Simulation summary

crystal, space group, functional, net moment [μB per atom]
CrRh6Zn5, Cmmm, DFT (r2SCAN), 0.20
NiRh5Zn2B2, P4/mbm, DFT (r2SCAN), 0.15
ZnCoPuO6 (zinc cobalt plutonium oxide), P-31c, r²SCAN+U, 0.11
ZrCo2Zn intermetallic, Fm-3m, DFT (r2SCAN), 0.00
Mg6ZnVO8 (magnesium zinc vanadium oxide), P4/mmm, r²SCAN+U, 0.00
C24H36N2NiO8, P1, r²SCAN+rVV10, 0.03
Rb2Li2PuO6 (rubidium lithium plutonium oxide), R-3m, DFT (r2SCAN), 0.00
Cu(BF4)2, C2/m, r²SCAN+rVV10, 0.09
Co6OF11, Cm, r²SCAN+U, 0.06
CuSn(NH3)2(OH)6, P-1, r²SCAN+rVV10, 0.00
Ra3CeInS6, R-3c, r²SCAN+rVV10, 0.00
Co3InN, Pm-3m, DFT (r2SCAN), 0.66
Fe2Pt3Al, Cmmm, DFT (r2SCAN), 1.19
CsRh(HF2)F4, P-1, DFT (r2SCAN), 0.11
La2MnNi2, Immm, DFT (r2SCAN), 0.00
Mn3Sb2 (manganese antimonide), R-3m, DFT (r2SCAN), 0.00
Ba6EuCl2F12, P-6, DFT (r2SCAN), 0.33
Hf5CoZn4 intermetallic, P4/mmm, DFT (r2SCAN), 0.14
La8PtAs3Te4, R-3m, r²SCAN+rVV10, 0.13
Sr2LuRhO6 (strontium lutetium rhodium oxide), P21/c, DFT (r2SCAN), 0.20
KZrCl14 (potassium zirconium chloride), P1, r²SCAN+rVV10, 0.06
CuMgRhO4 (copper magnesium rhodium oxide), Imma, r²SCAN+U, 0.00
SrY7 intermetallic, Fm-3m, DFT (r2SCAN), 0.00
Sc4ZrAu5, Pmmm, DFT (r2SCAN), 0.08